Calculated properties

Crystal, Space group, System, Method, Result
trigonal Mg2SnSe3, P-3m1, -, DFT-PBE, lowest optical phonon at the zone centre (negative if imaginary) 60.91 cm⁻¹
cubic Fe3Sb, Pm-3m, -, SevenNet-l3i5 (machine-learned potential), lowest optical phonon at the zone centre (negative if imaginary) 61.05 cm⁻¹
orthorhombic CsGeI2Br, Pmmm, +2% biaxial strain parallel to (001), PET-OMAD-S (machine-learned potential), lowest optical phonon at the zone centre (negative if imaginary) -107.9 cm⁻¹
tetragonal In2AlSb3, I-4m2, "+1% biaxial strain parallel to (001), zero out-of-plane strain", DFT-r2SCAN, lowest optical phonon at the zone centre (negative if imaginary) 43.16 cm⁻¹
cubic AgMo3, Pm-3m, -, PET-OMAD-S (machine-learned potential), lowest optical phonon at the zone centre (negative if imaginary) 133.8 cm⁻¹
NaNbSe2, P63/mmc, -2.4% biaxial strain in the (0001) plane, DFT-PBEsol, lowest optical phonon at the zone centre (negative if imaginary) 39.24 cm⁻¹
orthorhombic TiV2NbO8, Cmmm, -, PET-OMat-S (machine-learned potential), lowest optical phonon at the zone centre (negative if imaginary) -942.4 cm⁻¹
chalcopyrite ZnGeAs2, I-42d, -, CHGNet 0.3.0 (machine-learned potential), lowest optical phonon at the zone centre (negative if imaginary) 22.49 cm⁻¹
PbSiCl6, C2, -, MACE-MPA-0+D3(BJ) (machine-learned potential), lowest optical phonon at the zone centre (negative if imaginary) -42.34 cm⁻¹
Hf3NbO8, Amm2, -, SevenNet-0 (machine-learned potential), lowest optical phonon at the zone centre (negative if imaginary) 57.00 cm⁻¹
tetragonal ordered Ge0.2Si0.8C, I-4, -, DFT-r2SCAN, lowest optical phonon at the zone centre (negative if imaginary) 287.2 cm⁻¹; mean electronic relative permittivity 6.755; long-wavelength refractive index (mean over directions) 2.599
cubic Li3Au, Fm-3m, -, PW91, lowest optical phonon at the zone centre (negative if imaginary) 159.0 cm⁻¹